According to SevenNet-0 (machine-learned potential), Pd8Ge2Bi in C2/m has a bulk modulus B of 100 GPa.
At the LC-ωPBE level, AgRhGeS4 in Imma shows an E_onset (α = 10 μm⁻¹) of 6.216 eV, a spectral reflectance at 589 nm of 18.12 %, a refractive index n (λ = 589 nm) of 2.482, an extinction coefficient κ (λ = 589 nm) of 0.000, a refractive index n (λ = 193 nm) of 3.715 and an extinction coefficient κ (λ = 193 nm) of 0.328.
At the r²SCAN+rVV10 level, Mg2Ga2S2Se3 in P-3m1 shows a volume per atom of 22.0 A^3/atom.
According to hybrid DFT (HSE06), SrBi2TiO6 in R3 (at 12 GPa) has a volume per atom of 13.2 A^3/atom.